## Ca2 Mg1 Ni2 [P4/mbm, No. 127]
SCAN+rVV10 results
density of states N(E) averaged over approximately E_F ± 0.4 eV: 0.633 states/eV per atom

## CdMg3S3Se [Amm2]
PET-OMat-S+D3(BJ) (machine-learned potential) results
cell volume per atom: 23.8 A^3/atom